Relaxed structures from a DFT study of interstitial Ag at the Lomer edge dislocation in Si (Fd-3m)

They can include metastable forms and reference structures, such as a clean host or a free molecule. Learned potentials proposed many of the starting structures, and made any amorphous part.

The defect in the dipole's cell (AgSi560, charge +1), relaxed in r2SCAN:
561
Lattice="19.118 -19.3038 -1.9265 19.1181 19.3038 1.9234 0 0 15.3992" pbc="T T T"
Si 19.204 -17.25 -0.002
Si 21.219 -15.867 -0.004
Si 17.398 -15.839 -0.001
Si 15.893 -11.68 -0.001
Si 19.628 -11.74 -0.002
Si 23.467 -11.734 -0.004
Si 12.125 -11.556 -0.001
Si 25.447 -10.371 -0.003
Si 10.192 -10.293 -0.001
Si 14.049 -10.294 -0.002
Si 17.782 -10.32 -0.002
Si 21.55 -10.347 -0.004
Si 8.272 -6.475 -0.002
Si 12.111 -6.475 -0.002
Si 15.821 -6.313 -0.003
Si 19.522 -6.199 -0.003
Si 23.385 -6.173 -0.003
Si 27.34 -6.041 -0.003
Si 31.282 -6.042 -0.003
Si 10.191 -5.24 -0.002
Si 6.49 -5.026 -0.002
Si 13.894 -5.026 -0.002
Si 17.571 -4.818 -0.003
Si 21.384 -4.81 -0.002
Si 25.276 -4.746 0.002
Si 33.345 -4.747 0.002
Si 29.311 -4.586 0.046
Si 9.001 -1.247 -0.003
Si 11.382 -1.248 -0.002
Si 5.414 -0.768 -0.002
Si 14.969 -0.767 -0.003
Si 1.547 -0.712 -0.001
Si 18.836 -0.712 -0.003
Si 22.704 -0.669 -0.001
Si 35.917 -0.669 -0.002
Si 26.626 -0.531 0.013
Si 31.994 -0.533 0.012
Si 18.854 -18.594 1.922
Si 17.582 -14.484 1.923
Si 21.396 -14.497 1.921
Si 19.534 -13.107 1.922
Si 23.396 -13.136 1.921
Si 15.825 -12.996 1.921
Si 10.192 -9.014 1.924
Si 14.047 -9.011 1.923
Si 17.778 -8.987 1.923
Si 21.547 -8.957 1.921
Si 25.444 -8.936 1.921
Si 29.31 -8.928 1.921
Si 8.26 -7.749 1.923
Si 12.123 -7.749 1.923
Si 15.89 -7.625 1.923
Si 19.622 -7.565 1.922
Si 23.464 -7.572 1.923
Si 27.372 -7.486 1.925
Si 10.191 -3.995 1.922
Si 6.582 -3.725 1.923
Si 13.801 -3.725 1.922
Si 17.381 -3.462 1.921
Si 21.205 -3.439 1.922
Si 25.151 -3.342 1.922
Si 33.471 -3.343 1.922
Si 29.311 -3.092 1.937
Si 8.503 -2.48 1.922
Si 11.88 -2.481 1.923
Si 4.987 -2.1 1.923
Si 15.396 -2.1 1.921
Si 19.189 -2.055 1.922
Si 23.044 -2.022 1.922
Si 35.576 -2.022 1.922
Si 27.044 -1.893 1.926
Si 31.578 -1.894 1.926
Si 7.939 1.893 1.923
Si 12.444 1.893 1.922
Si 3.941 2.02 1.923
Si 16.443 2.02 1.922
Si 20.299 2.054 1.922
Si 24.089 2.105 1.929
Si 34.532 2.105 1.927
Si 27.62 2.475 1.92
Si 31 2.474 1.921
Si 10.191 3.109 1.922
Si 6.045 3.342 1.922
Si 14.338 3.341 1.923
Si 18.282 3.437 1.922
Si 22.104 3.465 1.924
Si 25.696 3.718 1.921
Si 32.925 3.718 1.92
Si 29.311 3.988 1.918
Si 8.255 7.482 1.922
Si 12.128 7.481 1.922
Si 16.034 7.568 1.923
Si 19.875 7.563 1.923
Si 23.609 7.623 1.923
Si 27.378 7.747 1.923
Si 10.192 8.924 1.923
Si 14.055 8.932 1.923
Si 17.952 8.956 1.923
Si 21.72 8.984 1.922
Si 25.453 9.009 1.922
Si 23.681 12.99 1.922
Si 16.118 13.13 1.924
Si 19.98 13.104 1.923
Si 18.117 14.494 1.924
Si 21.93 14.485 1.922
Si 19.203 -17.25 3.845
Si 21.219 -15.868 3.845
Si 17.395 -15.842 3.846
Si 15.889 -11.685 3.848
Si 19.628 -11.739 3.845
Si 23.468 -11.734 3.846
Si 12.124 -11.56 3.846
Si 25.448 -10.37 3.846
Si 14.047 -10.296 3.847
Si 17.779 -10.324 3.847
Si 21.55 -10.346 3.846
Si 8.272 -6.475 3.848
Si 12.112 -6.474 3.847
Si 15.822 -6.312 3.847
Si 19.524 -6.197 3.846
Si 23.39 -6.168 3.845
Si 27.346 -6.033 3.846
Si 31.275 -6.033 3.846
Si 10.191 -5.24 3.847
Si 6.489 -5.025 3.848
Si 13.894 -5.025 3.847
Si 17.573 -4.818 3.846
Si 21.388 -4.809 3.846
Si 25.282 -4.742 3.845
Si 33.339 -4.743 3.846
Si 9.001 -1.247 3.847
Si 11.382 -1.247 3.847
Si 5.412 -0.768 3.848
Si 14.97 -0.767 3.846
Si 1.544 -0.712 3.848
Si 18.84 -0.712 3.846
Si 22.711 -0.668 3.847
Si 35.909 -0.668 3.846
Si 26.653 -0.542 3.85
Si 31.968 -0.543 3.849
Si 7.545 0.543 3.847
Si 12.837 0.543 3.847
Si 3.606 0.666 3.848
Si 16.777 0.667 3.846
Si 20.648 0.71 3.846
Si 24.518 0.765 3.847
Si 34.103 0.766 3.846
Si 28.119 1.239 3.841
Si 30.501 1.238 3.843
Si 10.192 4.571 3.847
Si 6.169 4.739 3.847
Si 14.214 4.739 3.847
Si 18.106 4.807 3.847
Si 21.92 4.819 3.848
Si 25.605 5.021 3.846
Si 33.015 5.021 3.845
Si 29.311 5.234 3.844
Si 8.231 6.035 3.848
Si 12.153 6.034 3.848
Si 16.105 6.167 3.848
Si 19.969 6.197 3.848
Si 23.677 6.308 3.846
Si 27.389 6.468 3.845
Si 31.232 6.469 3.845
Si 17.956 10.345 3.848
Si 21.724 10.317 3.848
Si 25.455 10.292 3.847
Si 14.058 10.367 3.848
Si 16.038 11.731 3.849
Si 19.879 11.738 3.848
Si 23.612 11.679 3.847
Si 22.12 15.841 3.847
Si 18.297 15.865 3.848
Si 20.312 17.249 3.847
Si 29.31 -4.571 3.851
Si 12.13 11.817 3.852
Si 18.856 -18.593 5.77
Si 17.584 -14.482 5.767
Si 21.396 -14.497 5.77
Si 19.535 -13.106 5.769
Si 23.396 -13.137 5.769
Si 15.824 -12.998 5.774
Si 10.192 -9.014 5.771
Si 14.046 -9.012 5.771
Si 17.779 -8.987 5.771
Si 21.548 -8.956 5.77
Si 25.446 -8.933 5.771
Si 29.31 -8.926 5.771
Si 8.26 -7.749 5.772
Si 12.123 -7.749 5.772
Si 15.89 -7.625 5.771
Si 19.623 -7.564 5.77
Si 23.466 -7.57 5.77
Si 27.374 -7.481 5.771
Si 10.191 -3.995 5.772
Si 6.582 -3.725 5.772
Si 13.801 -3.725 5.772
Si 17.382 -3.462 5.771
Si 21.207 -3.439 5.77
Si 25.154 -3.343 5.769
Si 33.468 -3.344 5.769
Si 29.311 -3.105 5.774
Si 8.503 -2.48 5.772
Si 11.88 -2.48 5.772
Si 4.987 -2.1 5.773
Si 15.396 -2.1 5.771
Si 19.19 -2.055 5.771
Si 23.047 -2.023 5.77
Si 35.573 -2.022 5.769
Si 27.049 -1.898 5.77
Si 31.572 -1.899 5.77
Si 7.939 1.893 5.772
Si 12.444 1.893 5.772
Si 3.94 2.019 5.772
Si 16.444 2.02 5.771
Si 20.3 2.054 5.77
Si 24.095 2.1 5.77
Si 34.526 2.1 5.769
Si 27.619 2.478 5.761
Si 31.002 2.477 5.762
Si 10.191 3.109 5.772
Si 6.045 3.341 5.772
Si 14.338 3.341 5.772
Si 18.283 3.436 5.771
Si 22.108 3.461 5.771
Si 25.695 3.719 5.771
Si 32.926 3.719 5.77
Si 29.311 3.988 5.769
Si 8.256 7.483 5.772
Si 12.128 7.483 5.772
Si 16.034 7.569 5.772
Si 19.875 7.564 5.771
Si 23.613 7.619 5.772
Si 27.379 7.743 5.77
Si 10.192 8.926 5.773
Si 14.054 8.934 5.773
Si 17.952 8.956 5.772
Si 21.723 8.981 5.772
Si 25.455 9.007 5.771
Si 29.31 9.009 5.771
Si 23.68 12.991 5.771
Si 16.113 13.135 5.772
Si 19.977 13.106 5.772
Si 18.114 14.495 5.772
Si 21.928 14.485 5.772
Si 19.206 -17.249 7.694
Si 21.221 -15.867 7.695
Si 17.404 -15.833 7.692
Si 15.892 -11.682 7.696
Si 19.627 -11.741 7.695
Si 23.467 -11.735 7.694
Si 12.124 -11.557 7.696
Si 25.446 -10.372 7.693
Si 10.192 -10.293 7.697
Si 14.048 -10.295 7.696
Si 17.781 -10.321 7.696
Si 21.55 -10.348 7.694
Si 8.272 -6.475 7.697
Si 12.112 -6.475 7.697
Si 15.821 -6.313 7.696
Si 19.523 -6.198 7.695
Si 23.39 -6.168 7.695
Si 27.346 -6.032 7.697
Si 31.275 -6.032 7.697
Si 10.191 -5.24 7.697
Si 6.489 -5.026 7.697
Si 13.894 -5.026 7.696
Si 17.572 -4.818 7.695
Si 21.387 -4.809 7.695
Si 25.281 -4.741 7.693
Si 33.339 -4.741 7.694
Si 29.31 -4.567 7.698
Si 9.001 -1.247 7.697
Si 11.382 -1.248 7.697
Si 5.413 -0.768 7.697
Si 14.97 -0.767 7.696
Si 1.545 -0.712 7.697
Si 18.839 -0.712 7.696
Si 22.708 -0.669 7.693
Si 35.912 -0.668 7.692
Si 26.647 -0.546 7.692
Si 31.974 -0.546 7.692
Si 7.546 0.543 7.697
Si 12.837 0.543 7.697
Si 3.607 0.667 7.697
Si 16.776 0.667 7.696
Si 20.646 0.711 7.695
Si 24.514 0.766 7.693
Si 34.107 0.766 7.692
Si 28.12 1.228 7.674
Si 30.501 1.228 7.675
Si 10.192 4.57 7.696
Si 6.17 4.739 7.696
Si 14.214 4.738 7.696
Si 18.106 4.807 7.695
Si 21.919 4.821 7.692
Si 25.608 5.019 7.697
Si 33.012 5.018 7.697
Si 29.311 5.239 7.689
Si 8.231 6.034 7.696
Si 12.153 6.034 7.696
Si 16.105 6.166 7.696
Si 19.968 6.198 7.695
Si 23.678 6.306 7.697
Si 27.388 6.47 7.696
Si 31.233 6.471 7.695
Si 17.954 10.346 7.697
Si 21.723 10.318 7.695
Si 25.455 10.291 7.695
Si 14.056 10.37 7.697
Si 16.037 11.733 7.697
Si 19.878 11.739 7.696
Si 23.612 11.678 7.696
Si 12.128 11.822 7.698
Si 22.119 15.841 7.696
Si 18.295 15.865 7.696
Si 20.311 17.249 7.696
Si 18.868 -18.591 9.621
Si 17.584 -14.482 9.62
Si 21.397 -14.497 9.62
Si 19.535 -13.106 9.62
Si 23.397 -13.136 9.62
Si 15.827 -12.994 9.62
Si 10.192 -9.014 9.622
Si 14.047 -9.011 9.621
Si 17.779 -8.987 9.621
Si 21.546 -8.959 9.619
Si 25.443 -8.94 9.617
Si 29.31 -8.931 9.618
Si 8.26 -7.749 9.622
Si 12.123 -7.749 9.622
Si 15.89 -7.625 9.621
Si 19.622 -7.565 9.62
Si 23.463 -7.575 9.616
Si 27.37 -7.492 9.613
Si 10.191 -3.995 9.622
Si 6.583 -3.725 9.622
Si 13.801 -3.725 9.621
Si 17.38 -3.463 9.62
Si 21.202 -3.44 9.619
Si 25.145 -3.342 9.617
Si 33.476 -3.343 9.618
Si 29.311 -3.097 9.63
Si 8.503 -2.48 9.621
Si 11.88 -2.481 9.622
Si 4.988 -2.1 9.622
Si 15.395 -2.099 9.621
Si 19.187 -2.054 9.62
Si 23.039 -2.021 9.618
Si 35.581 -2.021 9.617
Si 27.033 -1.887 9.624
Si 31.588 -1.887 9.624
Si 7.939 1.893 9.621
Si 12.443 1.893 9.621
Si 3.942 2.02 9.621
Si 16.442 2.02 9.62
Si 20.296 2.055 9.618
Si 24.08 2.11 9.608
Si 34.541 2.11 9.607
Si 27.63 2.482 9.581
Si 30.991 2.48 9.584
Si 10.191 3.109 9.621
Si 6.046 3.342 9.621
Si 14.337 3.341 9.621
Si 18.281 3.437 9.621
Si 22.098 3.471 9.617
Si 25.695 3.715 9.625
Si 32.926 3.715 9.625
Si 29.311 4.001 9.621
Si 8.255 7.481 9.621
Si 12.129 7.481 9.621
Si 16.035 7.568 9.62
Si 19.876 7.562 9.62
Si 23.61 7.622 9.62
Si 27.379 7.747 9.62
Si 10.192 8.924 9.62
Si 14.055 8.931 9.619
Si 17.952 8.954 9.62
Si 21.721 8.983 9.62
Si 25.454 9.008 9.621
Si 23.681 12.991 9.62
Si 16.113 13.135 9.622
Si 19.978 13.105 9.621
Si 18.115 14.495 9.621
Si 21.929 14.485 9.621
Si 19.207 -17.249 11.547
Si 21.221 -15.866 11.546
Si 17.404 -15.833 11.548
Si 15.891 -11.682 11.546
Si 19.628 -11.74 11.546
Si 23.467 -11.735 11.545
Si 12.125 -11.556 11.547
Si 25.447 -10.371 11.545
Si 10.192 -10.293 11.547
Si 14.049 -10.294 11.546
Si 17.781 -10.322 11.546
Si 21.55 -10.347 11.545
Si 8.272 -6.475 11.547
Si 12.112 -6.475 11.547
Si 15.821 -6.313 11.546
Si 19.522 -6.199 11.545
Si 23.383 -6.176 11.542
Si 27.338 -6.052 11.539
Si 31.284 -6.053 11.539
Si 10.191 -5.24 11.547
Si 6.49 -5.026 11.547
Si 13.894 -5.026 11.546
Si 17.571 -4.818 11.545
Si 21.385 -4.81 11.544
Si 25.276 -4.753 11.532
Si 33.345 -4.754 11.532
Si 29.311 -4.61 11.516
Si 9.001 -1.248 11.546
Si 11.382 -1.248 11.547
Si 5.416 -0.768 11.547
Si 14.966 -0.767 11.546
Si 1.554 -0.712 11.546
Si 18.83 -0.712 11.545
Si 22.687 -0.672 11.542
Si 35.934 -0.671 11.541
Si 26.571 -0.514 11.529
Si 32.048 -0.515 11.53
Si 7.548 0.543 11.547
Si 12.835 0.543 11.546
Si 3.612 0.667 11.547
Si 16.771 0.668 11.546
Si 20.633 0.713 11.545
Si 24.46 0.796 11.541
Si 34.16 0.795 11.541
Si 10.191 4.57 11.546
Si 6.17 4.739 11.546
Si 14.214 4.739 11.546
Si 18.105 4.807 11.546
Si 21.919 4.821 11.546
Si 25.605 5.025 11.545
Si 33.015 5.025 11.544
Si 29.311 5.243 11.548
Si 8.231 6.034 11.546
Si 12.152 6.034 11.546
Si 16.104 6.167 11.546
Si 19.968 6.198 11.546
Si 23.675 6.31 11.544
Si 27.388 6.474 11.545
Si 31.233 6.474 11.545
Si 17.957 10.343 11.545
Si 21.724 10.317 11.545
Si 25.455 10.292 11.545
Si 14.06 10.364 11.544
Si 16.039 11.728 11.543
Si 19.879 11.738 11.545
Si 23.612 11.679 11.545
Si 12.133 11.811 11.539
Si 22.121 15.84 11.546
Si 18.3 15.864 11.545
Si 20.315 17.249 11.545
Si 28.069 1.287 11.552
Si 30.548 1.285 11.554
Ag 29.305 -0.843 12.611
Si 18.859 -18.593 13.471
Si 17.585 -14.481 13.474
Si 21.397 -14.497 13.471
Si 19.536 -13.105 13.472
Si 23.397 -13.136 13.47
Si 15.829 -12.992 13.473
Si 10.192 -9.014 13.472
Si 14.047 -9.011 13.472
Si 17.779 -8.987 13.471
Si 21.546 -8.958 13.47
Si 25.444 -8.937 13.471
Si 29.31 -8.931 13.47
Si 8.26 -7.749 13.472
Si 12.123 -7.749 13.472
Si 15.89 -7.625 13.471
Si 19.622 -7.564 13.47
Si 23.465 -7.572 13.47
Si 27.373 -7.489 13.47
Si 10.192 -3.995 13.472
Si 6.584 -3.726 13.472
Si 13.8 -3.726 13.472
Si 17.377 -3.463 13.471
Si 21.193 -3.443 13.471
Si 25.102 -3.376 13.462
Si 33.519 -3.376 13.463
Si 29.317 -3.218 13.47
Si 8.504 -2.48 13.472
Si 11.88 -2.48 13.472
Si 4.99 -2.1 13.472
Si 15.393 -2.099 13.471
Si 19.182 -2.053 13.471
Si 23.024 -2.019 13.47
Si 35.597 -2.02 13.469
Si 26.932 -1.873 13.475
Si 31.683 -1.877 13.475
Si 7.939 1.893 13.472
Si 12.443 1.893 13.472
Si 3.942 2.02 13.472
Si 16.441 2.02 13.471
Si 20.295 2.055 13.472
Si 24.082 2.113 13.479
Si 34.539 2.113 13.478
Si 27.613 2.5 13.492
Si 31.008 2.498 13.493
Si 10.191 3.109 13.472
Si 6.046 3.342 13.472
Si 14.337 3.341 13.472
Si 18.28 3.438 13.472
Si 22.098 3.47 13.474
Si 25.684 3.732 13.474
Si 32.936 3.731 13.473
Si 29.311 4.003 13.476
Si 8.255 7.481 13.471
Si 12.129 7.481 13.471
Si 16.034 7.568 13.472
Si 19.875 7.563 13.471
Si 23.611 7.622 13.47
Si 27.378 7.747 13.472
Si 10.192 8.924 13.47
Si 14.055 8.932 13.471
Si 17.952 8.955 13.471
Si 21.721 8.983 13.47
Si 25.454 9.009 13.471
Si 23.681 12.99 13.47
Si 16.12 13.127 13.468
Si 19.98 13.104 13.47
Si 18.117 14.494 13.47
Si 21.93 14.485 13.471
Si 7.546 0.543 15.397
Si 12.836 0.543 15.397
Si 3.608 0.667 15.397
Si 16.775 0.668 15.396
Si 20.643 0.711 15.396
Si 24.5 0.777 15.403
Si 34.121 0.776 15.401
Si 28.115 1.236 15.392
Si 30.506 1.235 15.393
Si 10.191 4.57 15.397
Si 6.17 4.739 15.397
Si 14.214 4.739 15.397
Si 18.105 4.807 15.397
Si 21.918 4.822 15.399
Si 25.601 5.028 15.401
Si 33.019 5.028 15.401
Si 29.311 5.246 15.402
Si 8.231 6.034 15.397
Si 12.152 6.034 15.397
Si 16.104 6.167 15.397
Si 19.967 6.198 15.397
Si 23.673 6.312 15.397
Si 27.386 6.474 15.397
Si 31.234 6.475 15.397
Si 17.956 10.345 15.397
Si 21.723 10.317 15.396
Si 25.455 10.292 15.396
Si 14.058 10.366 15.397
Si 16.038 11.731 15.397
Si 19.879 11.739 15.396
Si 23.612 11.679 15.396
Si 12.129 11.814 15.397
Si 22.124 15.839 15.396
Si 18.31 15.86 15.397
Si 20.32 17.25 15.396
